DFT results

## SiO2 (space group #139), biaxially strained by +1.5% in the (001) plane, cell otherwise fixed
DFT (PBE) results
CBM effective mass: 0.57 m_e
measured: SiO2 (amorphous): electron mass = 0.5 m_e (film, tunnelling effective mass, thermally grown thin oxide, Fowler-Nordheim tunnelling)

## SnGe2Se3 (space group #156)
DFT (PBEsol) results
E_f: -0.31 eV atom⁻¹

## ZrSnS2Se2, atomically thin sheet
DFT (PBEsol) results
remark: without LO-TO splitting
maximum zone-center phonon frequency (no LO-TO splitting): 318 cm^-1

## Zn2Sb2Te5 (space group #164)
PBE+D3(BJ) results
mean atomic volume: 27.2 Å³ per atom

## SnF4 (space group I4/mmm)
PBE0 results
calculated E_g: 6.15 eV

## PbRuSe4 (space group #65)
DFT (PBEsol) results
net spin moment: 0.00 μB per atom

## ordered Ga0.25Al0.75Sb (space group #38)
r2SCAN meta-GGA results
G_VRH: 33.01 GPa
VRH-averaged elastic modulus E: 82.61 GPa
Poisson's ratio (Hill): 0.251
hardness (Vickers, empirical estimate): 4.984 GPa
speed of sound (longitudinal, polycrystalline): 4.698 km s⁻¹

## CdMnTe2 (space group I-42d)
DFT (PBE) results
remark: not the ground state
mean atomic volume: 33.7 Å³ per atom

## ZrCl3 (space group P63/mcm), +1% biaxial strain in the (11-20) plane
PBE+D3(BJ) results
strain perpendicular to the (11-20) plane: -0.426 %

## TiBiFe2O6 (space group R3)
DFT (PBEsol) results
mean atomic volume: 11.3 Å³ per atom

## Mg3Al2O6 (space group #160), biaxially strained by +0.8% in the (0001) plane
rigid-ion Morse (force field) results
mean atomic volume: 10.6 Å³ per atom

## Ge2SbS2I3 (space group #63)
rev-vdW-DF2 results
E_f: -0.48 eV atom⁻¹